Calculations on Pb7Bi4Te13 (P-1) with HSE yield a calculated E_gap of 1.01 eV.
Calculations on In2Ga3O6N (Imm2) with Boltzmann equation in r2SCAN yield a coherence fraction κ_C/(κ_P + κ_C) at 300 K from r2SCAN BTE calculations of 1.08 %, a κ_ph anisotropy ratio (max/min, 300 K, r2SCAN-BTE) of 5.30, a lowest directional κ_L at 300 K (r2SCAN, phonon BTE) of 6.77 W/mK, a mean relative phonon linewidth at 300 K (BTE, r2SCAN) of 1.00 % and an orientationally averaged κ_lat at 300 K from r2SCAN of 19.5 W/mK.
Calculations on SrAs (P-62m) with G0W0 with spin-orbit coupling yield a calculated E_gap of 1.11 eV.
Calculations on Hf3Ni3Bi3Sb (R3c) with r2SCAN+rVV10 with the gap of HSE06, with independent particles yield a film k at 248 nm of 2.99 and a refractive index n of the film at 248 nm of 2.09.
Calculations on KZn2Sb2 (I4/mmm) with r²SCAN yield a volumetric mass density of 4.95 g cm⁻³, a decomposition energy (negative if stable) of 12 meV/atom, a cohesive energy (E_coh) of 2.11 eV atom⁻¹ and a total DOS at the Fermi energy of 0.20 per eV per atom.
With r²SCAN, we obtain for zirconium titanate (I4_1/a) an ion-clamped dielectric constant (r²SCAN) of 5.52.
With r²SCAN, we obtain for the (102) surface plane of anticotunnite lithia a surface energy of 0.92 J/m^2.
With r²SCAN, we obtain for the (111) surface plane of Hg2SbAs2P (P2_1) (remark: may be polar) a surface energy of 0.33 J/m^2.
Calculations on BeCdGe2P4 (I-4) with AMSET without the carriers' screening of phonons (r2SCAN's bands fitted to HSE06's, with spin-orbit coupling) yield a relative contribution of polar optical phonons to electron scattering in the pure crystal at 300 K of 91 %, a ratio of the maximum n-type power factor along the best axis to the worst-axis power factor at the same carrier concentration (AMSET, 300 K) of 1.0, an n-type PF_max at 300 K (AMSET, best axis) of 23.1 μW/(cm K²), an electrical conductivity at an electron concentration of 10¹⁹ cm⁻³ and 300 K (AMSET) of 400 S/cm and an electron drift mobility μ computed using AMSET at a carrier density of 10¹⁹ cm⁻³ and 300 K of 250 cm²/Vs.
Calculations on the (100) surface plane of BaCu4Al4 (I4/mmm) with r²SCAN yield an E_vac − E_F of 3.57 eV.
With Boltzmann equation in PET-MAD, on a structure that the potential relaxed and DFT didn't, we obtain for Si5C2N4 (P31m) (temperature: 300, grain: 20) an average lattice thermal conductivity at 300 K for a grain size of 20 nm (BTE, machine-learning potential) of 17.47 W/mK.
With r²SCAN, we obtain for CuHgZnGaTe4 (I-4) (temperature: 300) a LTC in the direction of easiest heat flow at 300 K from the phonon Boltzmann equation at the r2SCAN level of 2.77 W/mK, a r2SCAN-BTE orientationally averaged lattice thermal conductivity at 300 K in the isotopically pure limit of 2.65 W/mK, a fractional four-phonon contribution to the inverse lifetime of heat-carrying phonons at 300 K from Boltzmann transport theory at the r2SCAN level of 18.7 %, a phonon mean free path at which the normalized cumulative κ_L reaches 0.5 (BTE with r2SCAN, T = 300 K) of 79.3 nm, a κ_lat along the a axis at 300 K from the phonon Boltzmann equation in r2SCAN of 2.77 W/mK and a κ_L along b at 300 K (r2SCAN, phonon BTE) of 2.77 W/mK.
With Boltzmann equation in r2SCAN+U, we obtain for molybdenum sesquioxide (R-3c) a relative contribution of phonon coherences to the lattice thermal conductivity at 300 K (BTE, r2SCAN+U) of 1.00 % and an average frequency-normalised phonon broadening at 300 K at the r2SCAN+U level of 0.8 %.
With HSE, we obtain for SrCd3O4 (R-3m) an enthalpy of formation of -1.45 eV atom⁻¹.
With GGA-PBEsol, we obtain for C14 Laves phase ScTc2 (P63/mmc) an intrinsic London penetration depth of 71 nm and a relative width of the superconducting gap distribution on the Fermi surface of 47 %.
Calculations on SrAuAl3 (I4mm) with r²SCAN yield an enthalpy of formation of -0.54 eV atom⁻¹.
With Boltzmann transport at a constant relaxation time (r2SCAN's bands fitted to HSE06's, with spin-orbit coupling), we obtain for Ba3PbTe4 (Cmcm) (temperature: 600, bands: hse06, doping: 21) a CRTA Seebeck coefficient α at an n-type doping level of 10²¹ cm⁻³ and 600 K of -28 μV K⁻¹, an electron conductivity effective mass at n = 10²¹ cm⁻³ and 600 K of 0.37 m0, a complexity factor N_v*K* for n-type doping of 10²¹ carriers/cm³ at 600 K of 1.4, an n-type PF_max (600 K, τ = 10 fs) of 54.2 μW/(cm K²), a best-axis power factor S²σ at optimal electron doping at 600 K for a relaxation time of 10 fs of 160.5 μW/(cm K²) and an n-type PF_best/PF_worst at 600 K and the optimal doping for the best axis of 133.6.
With GGA-PBEsol, we obtain for YCoNiSi2 (I-4m2) (remark: the magnetic order is undecided) a maximum local moment m_max of 0.58 μB, a μ_0M_s of 0.14 T, a magnitude of the spin polarisation of the Fermi-level density of states of 0.00 % and an energy by which FM order is favored over the best competing order of 1 meV per magnetic atom.
With Boltzmann equation in r2SCAN, we obtain for CaAs2O6 (P-31m) (temperature: 300) a lattice thermal conductivity (κ_xx + κ_yy + κ_zz)/3 at 300 K (r2SCAN, BTE) of 17.08 W/mK, a lowest directional κ_L at 300 K (r2SCAN, phonon BTE) of 7.79 W/mK, a κ_ph anisotropy ratio (max/min, 300 K, r2SCAN-BTE) of 2.79, a mean relative phonon linewidth at 300 K (BTE, r2SCAN) of 0.90 % and a coherence fraction κ_C/(κ_P + κ_C) at 300 K from r2SCAN BTE calculations of 2.00 %.
Calculations on Li2BeGeS4 (I-4) with r²SCAN yield a volumetric mass density of 2.53 g cm⁻³, a decomposition energy (negative if stable) of -13 meV/atom and a cohesive energy (E_coh) of 3.92 eV atom⁻¹.
Calculations on InGa3As4 (Pmn2_1) with r²SCAN yield a bulk modulus B_0 of 68 GPa.
Calculations on sodium cuprate(III) (Cmcm) with r2SCAN+U yield a volumetric mass density of 4.26 g cm⁻³ and a decomposition energy (negative if stable) of 6 meV/atom.
With Meep, on r2SCAN with the gap of HSE06, we obtain for Sr5Ca4MgTe10 (R-3m) (gap: HSE06, wavelength: 248, period: 100, width: 27, height: 150) a WGP extinction ratio at 248 nm of 49.6 dB and a wire grid polarizer transmission (248 nm) of 50 %.
With r²SCAN, we obtain for LuHfCN (P4/mmm) a total magnetic moment per atom of 0.00 Bohr magnetons per atom.